PBEsol ΔSCF on r2SCAN+rVV10 geometries gives an F atom (bonded to Si, and to Hf of the surface) of intact adsorbed SiMe3F on hydroxylated m-HfO2(-111) with terminal and bridging OH coverages of 2.3 and 2.3 nm⁻² (coverage 0.76 × 10¹⁴ cm⁻²) (remark: its lab check passed, but had no case like this; at best metastable, as a reacted form is lower) a F 1s BE (vs. E_vac of the adsorbate-free surface, one-point calibration to experiment) of 692.10 eV.